First-principles data

According to r²SCAN, Ta₄Os₂Ge₃ [Ima2, No. 46] has a net magnetization of 0.0 Bohr magnetons per atom.

At the r2SCAN+rVV10 level, Cs₂KAlAs₂ [Pccm, No. 49] shows a net magnetization of 0.0 Bohr magnetons per atom.

At the r²SCAN level, Lu₃B₁₆ [Amm2, No. 38] shows a net magnetization of 0.0 Bohr magnetons per atom.

According to r²SCAN, LiCo2Mn3O8 [Cm] has a net magnetization of 0.0 Bohr magnetons per atom.